{"compound": "gas-phase reaction CoCp(cod) + H2 → CoH(cod) + CpH", "system": "cod: 1,5-cyclooctadiene", "method": "PBE0-D3(BJ)", "remark": "not checked against measurements; a ground state's spin is unsure", "reaction enthalpy at 298 K [kJ/mol]": 192.2, "reaction entropy at 298 K and 1 bar [J/(mol K)]": 100}